{"formula": "hcp titanium", "case": "(10-11) facet, thickness t = 11.0 Å", "xc": "hybrid DFT (HSE06)", "workfunction [eV]": 3.70, "measured": "Ti (P63/mmc): work function = 4.1 eV (polycrystal, preferred literature value)"}
{"formula": "SrFe2P2", "sg": "I4/mmm", "case": "(101) surface, 7.1 Å film", "xc": "DFT (PBEsol)", "workfunction [eV]": 4.48}
{"formula": "Ag4Zn2Ga5", "sg": "C2/m", "case": "(001) facet, thickness t = 18.9 Å", "xc": "r2SCAN+SOC", "workfunction [eV]": 4.41}
{"formula": "Y3PdZn3Ge2", "sg": "P-62m", "case": "(10-10) surface, 17.8 Å film", "xc": "DFT (r2SCAN)", "workfunction [eV]": 3.03}
{"formula": "ScHfCu", "sg": "I4mm", "case": "(110) facet, thickness t = 11.1 Å", "xc": "BLYP", "workfunction [eV]": 2.49}
{"formula": "Sc3Rh2", "case": "(0001) film, about 11 Å thick", "xc": "DFT (PBEsol)", "workfunction [eV]": 2.84}
{"formula": "SrPtGa3", "sg": "I4mm", "case": "(100) facet, thickness t = 8.7 Å", "xc": "r2SCAN+SOC", "workfunction [eV]": 3.84}
{"formula": "BaPd2Au", "sg": "R-3m", "case": "(11-20) facet, thickness t = 6.9 Å", "xc": "HISS", "workfunction [eV]": 3.28}
{"formula": "Nb2Ru", "sg": "P-3m1", "case": "(10-10) facet, thickness t = 15.6 Å", "xc": "DFT (LDA)", "workfunction [eV]": 4.20}
{"formula": "W2ReS4Se2", "sg": "Cm", "case": "sheet, 2 monolayers", "xc": "HSE06+D3(BJ)", "remark": "doubtful", "workfunction [eV]": 4.16}
{"formula": "SrCuIn3", "sg": "I4mm", "case": "(100) facet, thickness t = 4.5 Å", "xc": "DFT (r2SCAN)", "workfunction [eV]": 3.56}
{"formula": "Mg4ScRh5", "sg": "P4/mmm", "case": "(110) facet, thickness t = 6.6 Å", "xc": "DFT (r2SCAN)", "workfunction [eV]": 4.32}
{"formula": "MgRuGa", "sg": "Amm2", "case": "(100) facet, thickness t = 14.7 Å", "xc": "DFT (r2SCAN)", "workfunction [eV]": 4.17}
{"formula": "Sn3AsTe2", "case": "(110) film, film thickness ~12 Å, plane indexed on the ordered lattice, Ti replacing the outermost Sn atoms", "xc": "DFT (r2SCAN)", "workfunction [eV]": 4.11}
{"formula": "IrRhAl4", "case": "(010) film, film thickness ~7 Å, plane indexed on the ordered lattice, Ni replacing the outermost Al atoms", "xc": "HISS", "remark": "doubtful", "workfunction [eV]": 4.18}
{"formula": "Cr2Te2BrI", "sg": "Pmm2", "case": "sheet, 1-layer", "xc": "DFT (LDA)", "remark": "doubtful", "workfunction [eV]": 5.79}
{"formula": "GdMn2Si2", "sg": "I4/mmm", "case": "(100) surface, 5.8 Å film", "xc": "DFT (r2SCAN)", "remark": "doubtful", "workfunction [eV]": 4.20}
{"formula": "MgYAl", "case": "(10-10) film, ~9 Å thick", "xc": "DFT (r2SCAN)", "workfunction [eV]": 3.57}
{"formula": "CrCuAl", "sg": "P4/nmm", "case": "(001) facet, thickness t = 8.4 Å", "xc": "hybrid DFT (HSE06)", "workfunction [eV]": 4.82}
{"formula": "Nb2Mo3", "sg": "R-3m", "case": "(0001) facet, thickness t = 9.2 Å", "xc": "r2SCAN+rVV10", "workfunction [eV]": 3.97}
{"formula": "CoPd", "sg": "P-6m2", "case": "(11-20) surface, 5.3 Å film", "xc": "HSE12s", "workfunction [eV]": 4.46}
{"formula": "CaRhSiN", "sg": "P4/nmm", "case": "(100) surface, 3.9 Å film", "xc": "rVV10", "remark": "doubtful", "workfunction [eV]": 3.76}
{"formula": "HfAuZn4", "sg": "P6/mmm", "case": "(11-20) surface, 6.4 Å film", "xc": "HISS", "workfunction [eV]": 4.56}
{"formula": "MoPt2Ge3", "sg": "Pmc21", "case": "(110) facet, thickness t = 10.1 Å", "xc": "hybrid DFT (HSE06)", "workfunction [eV]": 4.71}
{"formula": "Y6ZnSe5", "sg": "C2/m", "case": "(010) facet, thickness t = 12.1 Å", "xc": "DFT (r2SCAN)", "workfunction [eV]": 2.61}
{"formula": "HfTi2MoN4", "sg": "P-3m1", "case": "(11-20) facet, thickness t = 7.3 Å", "xc": "HISS", "workfunction [eV]": 3.37}
{"formula": "TiMo8", "sg": "C2/m", "case": "(010) facet, thickness t = 4.4 Å", "xc": "hybrid DFT (HSE06)", "workfunction [eV]": 4.53}
{"formula": "VB3", "sg": "C2/m", "case": "(001) facet, thickness t = 11.0 Å", "xc": "mBEEF", "workfunction [eV]": 4.42}
{"formula": "Co2SnGe", "sg": "P21/c", "case": "(001) facet, thickness t = 10.7 Å", "xc": "HISS", "remark": "doubtful", "workfunction [eV]": 4.50}
{"formula": "La3GeS2", "sg": "P-3m1", "case": "(11-20) facet, thickness t = 10.6 Å", "xc": "optB86b-vdW", "workfunction [eV]": 3.10}
{"formula": "PdSnSe3", "case": "sheet", "xc": "TM", "workfunction [eV]": 5.10}
{"formula": "MgPtPd4", "sg": "Cmmm", "case": "(100) facet, thickness t = 3.9 Å", "xc": "HISS", "workfunction [eV]": 4.54}